## AgCo$_7$ [Fm$\bar{3}$m], keeping the Co$_7$Cu lattice
DFT-PBEsol results
total magnetic moment per atom: 1.39 μB per atom

## AgAuTi [I4mm]
hybrid DFT (HSE06) results
total magnetic moment per atom: 0.22 μB per atom

## Mg$_3$Mn$_2$Y$_4$Zn$_3$ [I4/mmm]
hybrid DFT (HSE06) results
total magnetic moment per atom: 0.67 μB per atom

## AgAlMnTe$_3$ [P1]
DFT-PBEsol results
total magnetic moment per atom: 0.00 μB per atom

## MnRh [Pm-3m], +2.4% biaxial strain in the (110) plane, other dimensions held
r2SCAN+rVV10 results
total magnetic moment per atom: 2.11 μB per atom

## MoRu [Pm$\bar{3}$m]
hybrid DFT (HSE06) results
total magnetic moment per atom: 0.73 μB per atom

## FeGa [Cmcm]
DFT (LDA) results
remark: not the ground state
total magnetic moment per atom: 0.72 μB per atom

## AlFeNiTi [F$\bar{4}$3m], (001) in-plane biaxial strain of +4.5%
WC results
total magnetic moment per atom: 0.12 μB per atom

## Ba2V2Se2OF2 [I4/mmm], +1.5% uniaxial strain along [100], other dimensions held
DFT-PBEsol results
remark: not the ground state
total magnetic moment per atom: 0.28 μB per atom

## F$_4$MoN$_2$ [P$\bar{1}$], pressure: 2 GPa
N12-SX results
total magnetic moment per atom: 0.29 μB per atom

## γ′-AlNi$_3$ [Pm$\bar{3}$m], under uniaxial strain of -1% in the [001] direction
vdW-DF2 results
total magnetic moment per atom: 0.17 μB per atom
experimental value: unstrained AlNi3 (L12, Pm-3m): saturation moment per atom 0.0575 μB

## Al$_3$Mn$_4$Si [P4/mmm], (001) plane strained biaxially by +2.25%, remaining dimensions unchanged
DFT-PBEsol results
total magnetic moment per atom: 0.78 μB per atom

## TmBi2O4Br [P4/mmm], -1.5% biaxial strain in the (001) plane
DFT-PBEsol results
total magnetic moment per atom: 0.25 μB per atom

## FeSbV [P6$_3$/mmc]
MS-PBEl results
remark: doubtful
total magnetic moment per atom: 0.49 μB per atom

## CCa$_2$Ge$_2$Mn$_2$ [C2/m]
DFT-PBEsol results
total magnetic moment per atom: 0.33 μB per atom

## BaBr$_6$NiZn [P312]
RS-DDH results
total magnetic moment per atom: 0.22 μB per atom